First-principles data

Y3In (Pm-3m) | DFT-r2SCAN | ħω_p (intraband, unscreened) 2.73 eV | lowest plasmon frequency 12.58 eV | localized surface plasmon resonance quality factor −ε1/ε2 at 633 nm 0.64 | solar-weighted absorptance of an optically thick sample 43 % | daylight transmittance of a 10 nm film 38 % | average interband ε₂ between 800 and 2500 nm 35
Ba6Au5P (Immm) | DFT-r2SCAN | imaginary dielectric function ε2 (interband only) at 3 eV 4.2 | imaginary dielectric function ε2 (interband only) at 5 eV 5.6
Y2Cr4Si3C3 (C2/c) | DFT-r2SCAN | heat of formation -0.4 eV atom⁻¹
FeF2 (Pbca) | r²SCAN+U | avg. Bader vol. (Fe) 9.7 Å³ | avg. Bader vol. (F) 12.1 Å³
Rh3AgZn4 (P4/mmm) | DFT-r2SCAN | atomic volume 14 A^3/atom
Cs4RbCuSb2 (R-3m) | r²SCAN+rVV10 | ΔE(VB1–VB2) 0.25 eV
Nb6NiRu (Pm-3) | DFT-r2SCAN | atomic volume 17 A^3/atom
Tl3La2AcTe6 (C2/m) | r²SCAN+rVV10 | calculated direct band gap 1.85 eV | calculated band gap including spin-orbit coupling 1.20 eV
LaPoI (Pmmn) | r²SCAN + SOC | valence-band spin splitting Δv 0.00 meV | valence-band spin-splitting strength αv 0.00 eV Å | spin splitting of the conduction band 0.00 meV | conduction-band spin-splitting coefficient α 0.00 eV Å
CaZr3N4 (P63/mmc) | DFT-r2SCAN | wavelength of the dip in reflectivity 420 nm | R_min at the reflectivity dip 13 %
La3NiPt3 (Imm2) | DFT-r2SCAN | ħω_p (intraband, unscreened) 3.38 eV | minimum unscreened ħω_p over polarizations 2.41 eV | lowest plasmon frequency 11.24 eV | solar-weighted absorptance of an optically thick sample 46 % | daylight transmittance of a 10 nm film 28 % | spectral width of the indefinite-permittivity range 0.00 eV
YbGa2Se4 (Cccm) | r²SCAN+rVV10 | 4p orbital population per Se atom (occupied states) 4.5 | Se 4p-band center vs. EF (occupied states) -4.20 eV
Rb2TlPuCl6 (P2_1/c) | r²SCAN+rVV10 | heat of formation -2.2 eV atom⁻¹
Sc3Zn2In3 (P-62m) | DFT-r2SCAN | Re εr at 633 nm wavelength -1.3 | ε2 at 633 nm 20
Cs6HCl2F3 (C2/m) | r²SCAN + SOC | valence-band spin splitting Δv 0.00 meV | valence-band spin-splitting strength αv 0.00 eV Å | spin splitting of the conduction band 0.00 meV | conduction-band spin-splitting coefficient α 0.00 eV Å
Y3RhPd2Sn3 (P-62m) | DFT-r2SCAN | Re εr at 633 nm wavelength 8.8 | ε2 at 633 nm 18